crystal  space group  case  theory  remark  result
SrAu2Cu (10-10) surface  R-3m, #166  d_slab = 5.1 Å  HSE06 hybrid DFT  -  work function 3.17 eV
ZrPbO4 (110) surface  I4_1/a, #88  d_slab = 5.5 Å  GGA-PBEsol  -  calculated minimum vertical band gap 0.514 eV
Co2PtAl3  P4/mmm, #123  -  GGA-PBEsol  without LO-TO splitting  highest Γ-point phonon frequency 385 cm-1
ordered CdGeP0.5Sb1.5  C2, #5  -  PET-OMAD-S (machine-learned potential)  -  arithmetic mean of the Voigt and Reuss shear moduli 21.94 GPa; E_Hill 57.54 GPa; Γ-point frequency of the computational cell's topmost phonon branch 332.9 cm-1; Poisson's ratio (Hill) 0.311; isotropic aggregate VP 3.784 km/s; polycrystalline shear wave velocity 1.981 km/s
RhGaSe3  -  neutral Se vacancy (next to 1 Ga and 3 Rh) in a sheet, 20-atom cell  DFT-LDA  doubtful  conduction band minimum below the vacuum level 4.74 eV
ZnPSeS2  C2/m, #12  sheet, 2-layer stack  r2SCAN+D4  -  ionization energy 6.09 eV
MgZrRhIn  F-43m  neutral Mg-on-Rh antisite, 32-atom cell  r2SCAN meta-GGA  -  mean outward NN displacement Δr around the defect 0.048 Å; greatest distance moved by any host atom 0.068 Å
V5GaAl2  I4/mmm, #139  -  WC  -  calculated E_gap 0.00 eV